{"formula": "Al₅Co₄Pt", "sg": "P4/mmm, tetragonal", "case": "-0.8% isotropic strain within the (001) plane", "xc": "SG4", "atomic volume [Å³ per atom]": 11.8}